Calculated properties

1. hydroxylated monoclinic HfO2(-111) surface (2.3 terminal OH/nm², 2.3 bridging OH/nm²), surface Hf atom (bonded to 6 O, and to Cl of the adsorbate; 1.9 Å below the adsorbate-free surface's top heavy atom; one of 3 alike) beside reacted GeCl4 (split into Cl3Ge (on Hf and O) and Cl (on Hf)), coverage 0.76 per nm²: r²SCAN ΔSCF on r²SCAN+rVV10 geometries (remark: its lab check passed, but had no case like this; its calibration, in a metal, may not carry over; other products may be lower; less sure for a transition metal in a compound) Hf 4f7/2 core ionization energy (relative to the vacuum level of the surface with no adsorbate, calibrated using one experimental peak) 21.42 eV